Hf2Zr3TiN6 (space group Cm), +1.5% biaxial strain in the (001) plane
functional: DFT-PBEsol
volume per atom: 11.5 Å³ per atom